Computed values

formula; symmetry; method; minimum distance from Te to its nearest neighbors [angstrom]; maximum first-shell bond length around tellurium [angstrom]
HfSnSe2Te2; No. 6; r2SCAN+D3(BJ); 2.893; 2.952
β-Ag2Te; P21/c; DFT-r2SCAN; 2.870; 3.185
SnHgSeTe; No. 6; rVV10; 3.028; 3.369
TiPtTe4 (titanium platinum telluride); No. 10; PBE+D3(BJ); 2.694; 2.773
ordered Cd0.25Hg0.75Se0.5Te0.5; No. 6; DFT-PBEsol; 2.777; 2.831
Pb4Sn3Te7 (lead tin telluride); No. 12; DFT-PBE; 3.207; 3.289
distorted 1T-niobium ditelluride; -; PBE+D3(BJ); 2.674; 2.890
FeCo2Te4 (iron cobalt telluride); No. 12; DFT-PBE; 2.537; 2.649